Calculated properties

Task: estimate the DFT (PBEsol) result for a neutral S vacancy in a sheet of PtS2 (36-atom cell).
Answer: computed maximum gap around the Fermi energy 0.961 eV and computed occupied-unoccupied gap 0.961 eV

Q: What does MS1 give for Sn incorporated on the vanadium sublattice (Sn<sub>V</sub>) in tetragonal TiVMo<sub>6</sub> intermetallic (P4/mmm) (1/4 substitution)?
A: The average DOS within approximately ±0.4 eV of the Fermi level is 0.705 states/eV per atom.

Task: estimate the HSE06 hybrid DFT result for Hf incorporated on the Nb sublattice (Hf<sub>Nb</sub>) in monoclinic LiNbO<sub>3</sub> (lithium niobate) (Pm) (1/6 substitution) (remark: doubtful).
Answer: computed maximum gap around the Fermi energy 2.353 eV
In the lab, undoped LiNbO3 (R3c) shows an optical gap of 3.8 eV (single crystal, onset of fundamental absorption, approximate).

Task: estimate the DFT (PBEsol) result for the (111) surface of YbIn3 (Pm-3m) (7.9 Å film).
Answer: surface energy γ 0.83 J m⁻²